uranium neptunium selenide (UNpSe5) (P42mc), temperature: 300 by PET-OMat, anharmonic (SCPH), static frequency at 300 K, on a structure that the potential relaxed and DFT didn't → lowest static optical phonon frequency at Γ (SCPH, ML potential, 300 K) 35 cm-1